Y₂GaSc₂N₅ [I4/mmm], uniaxial strain ∥ [100]: -0.5% by PBEsol => c-axis length 22.53 Å, crystal density 5.508 g/cm³, mean nearest-neighbour distance 2.160 Å, shortest bond length from Ga to its first coordination sphere 2.037 Å, maximum first-shell bond length around gallium 2.037 Å, average transverse strain 0.097 %
SnSrAg₂S₄ [C2/m] by r2SCAN => mean atomic volume 21.6 Å³/atom